First-principles data

Compound, Space group, Method, Mean free path of electrons at 300 K [nm]
In5CoLu, P4/mmm, "phonons alone in PBEsol, at 300 K", 13.4
cubic Laves phase Pt2Y, -, "phonons alone in PBEsol, at 300 K", 3.4
AgPt, P63/mmc, "phonons alone in PBEsol, at 300 K", 23.7
SrPdH3, Pm-3m, "phonons alone in PBEsol, at 300 K", 38.3
rock-salt NiH, -, "phonons alone in PBEsol, at 300 K", 17.8
Pt2Li, Fd-3m, "phonons alone in PBEsol, at 300 K", 9.0
Cd4AuRbAs2, R-3m, "phonons alone in PBEsol, at 300 K", 30.9
Pt2Sr2Li, Immm, "phonons alone in PBEsol, at 300 K", 17.7